Calculated properties

DFT-r2SCAN predicts that Rh2HfAl (I4/mmm, tetragonal) has a shear modulus of 85 GPa and a Young's modulus of 224 GPa. DFT-r2SCAN predicts that TiNb4In (Cmmm) has a shear modulus of 53 GPa and a Young's modulus of 142 GPa. DFT-r2SCAN predicts that Re2Si (I4/mmm, tetragonal) has a shear modulus of 167 GPa and a Young's modulus of 431 GPa. r2SCAN+rVV10 gives Cs8K8Pb15RhCl48 (P-1, triclinic) a shear modulus of 8 GPa and a Young's modulus of 21 GPa. DFT-r2SCAN predicts that inverse perovskite Ti3InC has a shear modulus of 98 GPa and a Young's modulus of 244 GPa. DFT-r2SCAN predicts that NaRu2Ga2C (P4/mmm) has a shear modulus of 72 GPa and a Young's modulus of 184 GPa. r2SCAN+rVV10 predicts that Ca2ZrTiSi2O10 (P-1) has a shear modulus of 73 GPa and a Young's modulus of 184 GPa. DFT (LDA) predicts that rocksalt TiN has a shear modulus of 214 GPa and a Young's modulus of 525 GPa. Measurements on TiN (Fm-3m) find a shear modulus of 192 GPa (cubic) and a Young's modulus of 350 GPa.